Computed values

Ru<sub>2</sub>ZrLu (Fm-3m); WC (remark: doubtful: it includes the strain energy of another functional's geometry); energy of mixing ΔE<sub>mix</sub> (reference states: LuRu and ZrRu, both in space group Pm-3m) -37.42 meV per atom